First-principles data

When a Zn atom (bonded to 4 O; 3.97 Å from the defect) at an O vacancy (charge +2; the missing O was bonded to 2 In and 1 Zn; nearest metals In at 2.2 Å, Ga at 2.4 Å, Zn at 2.7 Å, Ga at 3.0 Å and In at 3.0 Å) in amorphous InGaZnO4 is calculated with HSE06 on r2SCAN geometries (remark: such values missed their lab check; a learned potential made the glass), the C_Q(⁶⁷Zn) is 25.9 MHz.